Simulation summary

PbAgHo (space group P63mc, hexagonal), (10-12) facet, terminated by Ag over Pb by r²SCAN → work function 3.87 eV